DFT results

According to HSE06 on r²SCAN+rVV10 geometries, centrosymmetric orthorhombic (Pbcn) HfO2 with Be dopants on 3.12% of the metal sites and dopant-compensating vacancies on 1.56% of the O sites (epitaxially strained to the (001) plane of the polar phase at -2% biaxial strain, in its own lowest-energy orientation, single Hf31BeO63 SQS) (remark: not checked against measurements) has a ΔE_HOMO relative to the polar Pca2_1 film, aligned at the anions of -0.20 eV and a CBM position referenced to the CBM of the polar Pca21 film, using anion alignment of 0.07 eV. According to r2SCAN, K on Ga's site in luzonite Ga3AlAs4 (space group P-43m) (an ordered alloy) has a shortest K–As separation, defect charge 0 of 2.87 Å, an off-center displacement of K (charge state 0) of 0.88 Å, a shortest K–As separation, defect charge -1 of 2.85 Å, an off-center displacement of K (charge state -1) of 0.96 Å, a shortest K–As separation, defect charge -2 of 2.89 Å and an off-center displacement of K (charge state -2) of 0.87 Å. At the r²SCAN+rVV10 level, a surface O atom (bonded to H and Hf, and to Si of the adsorbate; accepting an H bond from O; level with the adsorbate-free surface's top heavy atom) beside intact adsorbed SiH3(NEt2) on hydroxylated m-HfO2(-111) with terminal and bridging OH coverages of 2.3 and 2.3 nm⁻² (adsorption density 0.76 nm⁻²) shows a length of the O–H bond of 0.96 Å, a length of the O–Hf bond of 2.25 Å, an O(surface)-Si(adsorbate) bond distance of 1.82 Å and a H-to-acceptor distance in the hydrogen bond received from oxygen of 1.76 Å. According to r²SCAN on r²SCAN+rVV10 geometries, the reaction Si-O + HCl → Si-Cl + H-O of one molecule with one Si-O bond in SiO2 glass of ordinary density modelled by the bond-switching method (for one representative 1.62 Å Si–O bond, attacked Si coordinated by 4 O, leaving O by 2 Si, Si–O–Si angle 127°) (remark: not checked against measurements; the glass is a bond-switching model) has an encounter complex energy relative to the infinitely separated molecule and glass of -0.07 eV.